When the reaction NH₃* + Cl* → NH₂* + HCl* on the Ni/Si-terminated NiSi(111) surface is calculated with harmonic transition-state theory on r2SCAN+rVV10//rev-vdW-DF2 (remark: the same calculation in rev-vdW-DF2 missed its lab check on barriers), the log10 of the forward rate constant in s⁻¹ at 200 °C, per site at unit coverages is -1.6, the log10 of the forward rate constant in s⁻¹ at 300 °C, per site at unit coverages is 1.2, the log10 of the forward rate constant in s⁻¹ at 400 °C, per site at unit coverages is 3.2 and the log10 of the reverse reaction rate per site in s⁻¹ at unit coverages and 300 °C is 12.3.

When Ta(NH₂)I(ads) → Ta(NH₂)(ads) + I(ads) on ε-TaN(101̄1) (N termination) is calculated with harmonic transition-state theory on optB88-vdW//rev-vdW-DF2 (remark: the same calculation in rev-vdW-DF2 missed its lab check on barriers), the log10(kf/s⁻¹) at 200 °C is 11.3, the log10(kf/s⁻¹) at 300 °C is 11.5, the log10(kf/s⁻¹) at 400 °C is 11.7 and the log10 of the reverse reaction rate per site in s⁻¹ at unit coverages and 300 °C is 11.6.